Calculated properties

formula	space group	case	functional	result
chalcopyrite AgGaSe2	I-42d	-	DFT (r2SCAN)	reciprocal of the direction-averaged inverse hole effective mass 0.248 m₀
La-Co-Bi compound La4CoBi2	I4/mmm, #139	(100)-oriented surface, 5.0 Å slab	SOGGA	density of states N(E) averaged over approximately E_F ± 0.2 eV 1.051 states/eV per atom
barium yttrium copper telluride BaYCuTe3	Cmcm, #63	substitutional Br on the Te site (Br_{Te}) (6-fold site), 1 out of 18	PET-OMAD-S+D3(BJ) (machine-learned potential)	ΔE_sub -0.7 eV
Sc-Cu-Sn compound Sc2Cu2Sn	P4/mbm, #127	(101)-oriented surface, 7.8 Å slab	DFT (r2SCAN)	γ_surf 1.5 J m⁻²
Ca-La-Cu-Ga compound CaLaCuGa	F-43m, #216	(110)-oriented surface, 10.2 Å slab	HSE12s	density of states N(E) averaged over approximately E_F ± 0.2 eV 0.415 states/eV per atom
Y8GeAs4S3	R-3m, #166	substitutional Sb on the As site (Sb_{As}) (site 2 of 2), 1 out of 8	DFT (LDA)	density of states N(E) averaged over approximately E_F ± 0.4 eV 0.248 states/eV per atom
Ca2SnS4	Pbam	neutral S-on-Sn antisite, 28-atom cell	DFT (r2SCAN)	average outward movement of the atoms coordinating the defect site -0.037 Å; largest host-atom relaxation distance 0.746 Å
Co-Ni-Al compound CoNi3Al4	Pmmm, #47	-	hybrid DFT (HSE06)	density of states N(E) averaged over approximately E_F ± 0.4 eV 0.298 states/eV per atom
Y-Pd-Sn compound YPd5Sn	P4/mmm, #123	-	mBEEF	density of states N(E) averaged over approximately E_F ± 0.4 eV 0.212 states/eV per atom
Hf3Zr2S9Te	Cm	sheet, 2 layers	TM	computed bandgap energy 0.2 eV
BaLaSi2	Cmcm	(100) surface, 6.8 Å film	DFT-PBEsol	density of states N(E) averaged over approximately E_F ± 0.2 eV 0.953 states/eV per atom
manganese cobalt germanide Mn6Co5Ge	Cmmm, #65	(010)-oriented surface, 6.0 Å slab	DFT-PBEsol	electron work function 4.8 eV
Y-Hf-Ir compound Y2HfIr3	P4/mmm, #123	neutral Hf-on-Y antisite (Hf_{Y}), 24 atoms/cell	hybrid DFT (HSE06)	density of states N(E) averaged over approximately E_F ± 0.4 eV 0.392 states/eV per atom
Mn2AlO6	P-31m	(10-10) surface, 12.2 Å film	hybrid DFT (HSE06)	maximum atom-resolved spin moment 2.666 Bohr magnetons
Ce-Ni-Al compound CeNi2Al3	P6/mmm, #191	-	WC	density of states N(E) averaged over approximately E_F ± 0.4 eV 1.456 states/eV per atom
Cd2Zn5HgS2Te6	Amm2, #38	-	DFT-PBEsol	heat of formation -0.4 eV per atom